Computed values

* Fr6I2Cl3 (space group C2/m): r2SCAN+rVV10 magnetisation 0.017 T, spin polarisation at Fermi level 57 %